crystal  symmetry  system  theory  result
PtPdAg₁₄  Amm2, No. 38  -  N12  electronic DOS in a window of about ±0.4 eV centered on the Fermi energy 0.308 states/eV per atom
τ-MnAl  P4/mmm, No. 123  palladium-on-aluminum substitution, 1 out of 16  PBEsol  electronic DOS in a window of about ±0.4 eV centered on the Fermi energy 0.623 states/eV per atom; spin polarization P close to the Fermi level -35.91 %; M_tot per cell 37.36 μB; highest spin magnetic moment among all atomic sites 2.396 μB
Ti₃Mo₃Ge₂Si  P31m, No. 157  -  OFR2  electronic DOS in a window of about ±0.4 eV centered on the Fermi energy 0.774 states/eV per atom
La₂NTe  Cccm, No. 66  neutral nitrogen self-interstitial, cell size N_atoms = 32  PBEsol  electronic DOS in a window of about ±0.4 eV centered on the Fermi energy 0.433 states/eV per atom
Hf₅ZrC₂P₂  Amm2, No. 38  -  HSEsol  electronic DOS in a window of about ±0.4 eV centered on the Fermi energy 0.294 states/eV per atom
TaMoN  P4/nmm, No. 129  selenium-on-nitrogen substitution, 1 out of 8  LDA  electronic DOS in a window of about ±0.4 eV centered on the Fermi energy 0.294 states/eV per atom
Ag₅Cu₂Au  Pmm2, No. 25  -  mBEEF  electronic DOS in a window of about ±0.4 eV centered on the Fermi energy 0.269 states/eV per atom
LaSc2Rh9  C2/m  Co substituting for Rh (12-fold site), 1 in 27  HSE12  electronic DOS in a window of about ±0.4 eV centered on the Fermi energy 0.482 states/eV per atom; spin polarization P close to the Fermi level 3.15 %; M_tot per cell 0.591 μB; highest spin magnetic moment among all atomic sites 2.465 μB